Computed values

reaction Ru(dmbd)(CO)3* + O* → Ru(CO)3* + CH3C(CH2)C(CH2)(CH3)O* on Ru(0001) precovered with 7.5 O per nm², 1.59 nm² cell, dmbd: 2,3-dimethylbutadiene; optB88-vdW//rev-vdW-DF2 (remark: the same calculation in rev-vdW-DF2 missed its lab check on clean surfaces' barriers; the barrier may be too high, as the path starts above the reactants' lowest state; only an estimate, as no saddle converged; the clean surface's cell may differ in width; the clean surface's value is doubtful); change in transition-state energy from the clean surface, with both energies relative to the gas 2.26 eV
OH/H-terminated Si(100)-(2×1) (one of each per dimer, all OH on the same side of the dimer row), band of the antisymmetric deformation of CH3 bonded to Si (6 modes per cell) at the reacting site after the step O-H* + SiMe3(NMe2) → O-SiMe3* + HNMe2, computational cell 1.2 nm² in area; r2SCAN+rVV10 (remark: not checked against measurements; this method's intensities are noisy on Si and Ge, and weak ones by twofold or more; the product may have lower forms); IR intensity per cell with the field normal to the surface 6.2 km/mol
an adlayer of SiH on Mo(111), 1.2 nm² cell; optB88-vdW//rev-vdW-DF2; mean formation energy per adsorbate at 0.8 per nm², against SiH4(g) and H2(g) -1.82 eV; mean formation energy per adsorbate at 5.8 per nm², against SiH4(g) and H2(g) -2.11 eV; mean formation energy per adsorbate at 9.2 per nm², against SiH4(g) and H2(g) -1.67 eV; mean formation energy per adsorbate at 10.0 per nm², against SiH4(g) and H2(g) -1.61 eV; mean formation energy per adsorbate at 10.8 per nm², against SiH4(g) and H2(g) -1.50 eV; mean formation energy per adsorbate at 11.6 per nm², against SiH4(g) and H2(g) -1.38 eV
gas-phase dissociative ionization e⁻ + Ga(hfac) → Ga⁺ + hfac + 2 e⁻, hfac: hexafluoroacetylacetonato; r2SCAN-D4//ωB97X-D3(BJ) (remark: not checked against measurements); thermochemical threshold Eth(0 K) 10.77 eV
a-SiO2 terminated by OH at an areal density of 4.1 nm⁻², band of the O-H stretch of hydrogen-bonded OH bonded to Si (the higher in wavenumber of 2 such; one mode per cell) at the reacting site before the step O-H* + SiMe3(NMe2) → O-SiMe2(NMe2)* + CH4, computational cell 1.5 nm² in area; DFT-PBEsol (remark: such values missed their lab check in r2SCAN+rVV10; one small patch, and a learned potential made the glass); band position (harmonic approximation) 3364 cm^-1
a-InGaZnO4 (cooling rate 270 K/ps), Ga atom (bonded to 4 O at 1.82 to 1.89 Å) (the lower in coupling of 2 such), defect-free quenched configuration #8; DFT-r2SCAN (remark: such values missed their lab check; a learned potential made the glass); nuclear quadrupole coupling constant C_Q of ⁷¹Ga 12.1 MHz; EFG asymmetry parameter η 0.41
dissociation of Pd(OH)⁺ into Pd⁺ and OH in the gas phase; ωB97M-V//ωB97X-D3(BJ) (remark: not checked against measurements); dissociation energy D_0 1.51 eV
CH3NHC adsorbed on Cu(111); optB88-vdW//rev-vdW-DF2 (remark: the same calculation in rev-vdW-DF2 missed its lab check); formation energy (gas-phase references: CH4, NH3, H2) 2.99 eV
Si–Si bond scission in SiH2(SiH3)-SiH3 (Si cluster model) by aqueous F⁻ in the presence of NH4⁺, 1 M pre-complexed etchant, +3 explicit H2O, associative route; DLPNO-CCSD(T)/CBS//B3LYP-D4 plus ωB97M-V/SMD solvation (remark: this method missed its lab check; the change with temperature is unreliable); log10 of the Eyring rate constant per bond (s⁻¹) at 80 °C and 1 M preassociated etchant -6.9
hydrogen-passivated silicon (110) surface outside the reaction site, reaction AsH3(g) → AsH2* + H* (dissociative adsorption) at two bonded surface atoms (bare Ge and bare Ge), slab model with a 1.25 nm² lateral cell; rev-vdW-DF2//r2SCAN+rVV10 (remark: not checked against measurements); binding energy before reaction (negative if bound) -0.54 eV; product energy referenced to the separated reactants -1.58 eV
Al(CH3)F2* on γ-TiAl(110) with Al termination; RPBE//rev-vdW-DF2 (remark: the same calculation in rev-vdW-DF2 missed its lab check); energy of adsorption (negative = exothermic) -1.28 eV; ΔEf [Al(s), CH4(g), HF(g), H2(g) reference] -3.16 eV
a-InGaZnO (In:Ga:Zn = 1:1:4), O atom (bonded to 3 In and 1 Ga; 3.16 Å from the defect) at interstitial H (charge -1; as H on metal; nearest metals Ga at 1.6 Å, In at 2.2 Å, Zn at 2.5 Å, In at 3.4 Å and Ga at 3.5 Å); LAK on r2SCAN geometries (remark: such values missed their lab check; a learned potential made the glass; usually not the lowest form at this charge; includes a lasting rearrangement of the glass); NQCC C_Q for ¹⁷O 2.04 MHz